HSE06 predicts that Ti3N2 (No. 160) (on the lattice of Hf3N2) has a D(E) averaged from about 0.2 eV below to about 0.2 eV above E_F of 0.488 states/eV per atom.
MS-B86bl predicts that SnPb4Ge5 (No. 160) has a D(E) averaged from about 0.2 eV below to about 0.2 eV above E_F of 0.141 states/eV per atom.